First-principles data

compound  symmetry  method  result
KBiCuCl₆  C2  r2SCAN+rVV10 shifted to the HSE06 gap  computed offset of the absorption onset above the band gap 0.18 eV; photon energy at which the direct absorption coefficient reaches 10 μm⁻¹ 4.61 eV; direct-transition absorption coefficient α(589 nm) 0.00 per μm; ideal solar conversion efficiency of a 0.5 micron thick PV cell without phonon-assisted absorption 5.9 %
YMnO₃  P2₁/m  r2SCAN+U  stiffness coefficient c44 80.9 GPa; stiffness coefficient c55 53.7 GPa; stiffness coefficient c66 110 GPa; stiffness coefficient c15 47.5 GPa; stiffness coefficient c25 25.2 GPa; stiffness coefficient c35 31.7 GPa
CrIrO4  I41md  r2SCAN+U  density of states at the Fermi level 0.33 per eV per atom
Ta₂Nb  I4/mmm  r2SCAN meta-GGA  L* 71; a* coordinate in CIELAB color space 6; b* -4; C*ab 7